Simulation summary

Crystal; Case; Functional; Result
Si(OH)3-SbH2 in water; before any attack on the bond shown by the dash; B3LYP-D4/C-PCM; Si–Sb distance to the leaving group 2.591 Å
intermediate in the aqueous oxidation of the Si-Sb bond of SiF3-SbH2 (a cluster model of antimony-doped silicon) by peracetic acid; "3 further explicit waters, etchant at 1 mol/L, multistep oxidation; at this point: adduct"; B3LYP-D4/C-PCM; "Si–Sb distance to the leaving group 2.623 Å; d(Si–O) of the new bond 1.803 Å; angle subtended at the central atom by the added group and the leaving group 85 °"